formula & space group & method & result \\
\hline
MgAu₂Ge & P2₁/m & r²SCAN & energy of formation -0.23 eV/atom \\
LaRh₃GeB & Cmcm & r²SCAN & energy of formation -0.78 eV/atom \\
Cs₂UIBr₅ & I4mm & r2SCAN+U & energy above hull 4 meV/atom; density 4.61 g/cm³ \\
YMg₂Ru & Cmcm & r²SCAN & plasma frequency 3.87 eV; rms Fermi velocity 4.49 ×10⁵ m/s; resistivity times mean free path 16.0 ×10⁻¹⁶ Ω m²; lowest plasma frequency 3.65 eV; highest plasma frequency 4.05 eV; resistivity times mean free path along best axis 13.3 ×10⁻¹⁶ Ω m² \\